DFT results

crystal & symmetry & theory & result \\
\hline
MgZrRu2 & Fm-3m & r2SCAN+rVV10 & formation energy with respect to competing phases 115 meV atom⁻¹; total density of states (TDOS) at E$_{F}$ 0.83 per eV per atom \\
monoclinic zinc orthotitanate (Zn$_{2}$TiO$_{4}$) & Cc, No. 9 & r2SCAN & formation energy with respect to competing phases 30 meV atom⁻¹ \\
tetragonal TiMoH$_{3}$ & P4/nmm, No. 129 & r2SCAN & formation energy with respect to competing phases 16 meV atom⁻¹; total density of states (TDOS) at E$_{F}$ 0.37 per eV per atom \\
tetragonal bismuth sodium titanate (NaBiTi$_{2}$O$_{6}$) & P4mm, No. 99 & r2SCAN & formation energy with respect to competing phases 14 meV atom⁻¹ \\
NaTlO & P21/m & r2SCAN+rVV10 & formation energy with respect to competing phases -28 meV atom⁻¹ \\
orthorhombic bromine trifluoride (BrF$_{3}$) & P2$_{1}$2$_{1}$2$_{1}$, No. 19 & r2SCAN+rVV10 & formation energy with respect to competing phases 7 meV atom⁻¹ \\
LiHg2AlCl6 & P1 & r2SCAN+rVV10 & formation energy with respect to competing phases 16 meV atom⁻¹ \\
Ti5Rh9 & P-1 & r2SCAN & formation energy with respect to competing phases 40 meV atom⁻¹; total density of states (TDOS) at E$_{F}$ 0.51 per eV per atom \\
monoclinic Cd$_{2}$At$_{2}$IO$_{9}$(IO$_{3}$) & P2$_{1}$, No. 4 & r2SCAN+D4 & formation energy with respect to competing phases 10 meV atom⁻¹ \\
rhombohedral Nb$_{2}$NSe$_{2}$ & R-3m, No. 166 & r2SCAN+rVV10 & formation energy with respect to competing phases 90 meV atom⁻¹; total density of states (TDOS) at E$_{F}$ 0.43 per eV per atom \\
ZrTe2Br2 & C2/m & r2SCAN+rVV10 & formation energy with respect to competing phases 30 meV atom⁻¹ \\
tetragonal ordered K$_{0.5}$Li$_{0.5}$BeF$_{3}$ & P4$_{2}$/n, No. 86 & r2SCAN+rVV10 & formation energy with respect to competing phases 28 meV atom⁻¹ \\
Sn2TeBr2 & P-3m1 & r2SCAN+rVV10 & formation energy with respect to competing phases 52 meV atom⁻¹ \\
orthorhombic BaB$_{2}$C$_{4}$ & Ama2, No. 40 & r2SCAN & formation energy with respect to competing phases -29 meV atom⁻¹; total density of states (TDOS) at E$_{F}$ 0.00 per eV per atom \\
monoclinic W$_{2}$TcAsSe$_{5}$ & Cm, No. 8 & optB86b-vdW & formation energy with respect to competing phases 47 meV atom⁻¹ \\
orthorhombic NaLaSnSe$_{4}$ & Ama2, No. 40 & r2SCAN+rVV10 & formation energy with respect to competing phases 27 meV atom⁻¹ \\
VReO6 & P1 & r2SCAN & formation energy with respect to competing phases 37 meV atom⁻¹ \\
triclinic ordered Cs$_{2}$TeSe$_{1.5}$S$_{0.5}$ & P1, No. 1 & r2SCAN+rVV10 & formation energy with respect to competing phases 2 meV atom⁻¹ \\
hexagonal LiYPd$_{2}$As$_{2}$ & P6$_{3}$/mmc, No. 194 & r2SCAN & formation energy with respect to competing phases 12 meV atom⁻¹; total density of states (TDOS) at E$_{F}$ 0.37 per eV per atom \\
triclinic RhReAs$_{2}$Te$_{2}$ & P-1, No. 2 & r2SCAN+rVV10 & formation energy with respect to competing phases 12 meV atom⁻¹ \\
rhombohedral CaSb$_{2}$S$_{4}$ & R-3m, No. 166 & r2SCAN+rVV10 & formation energy with respect to competing phases 87 meV atom⁻¹ \\
RhTeCl & C2/m & r2SCAN+rVV10 & formation energy with respect to competing phases 5 meV atom⁻¹ \\
cubic KLaPd$_{4}$ & F-43m, No. 216 & r2SCAN & formation energy with respect to competing phases 33 meV atom⁻¹; total density of states (TDOS) at E$_{F}$ 0.29 per eV per atom \\
rhombohedral Th$_{2}$SnTe & R-3m, No. 166 & r2SCAN & formation energy with respect to competing phases 15 meV atom⁻¹; total density of states (TDOS) at E$_{F}$ 0.76 per eV per atom \\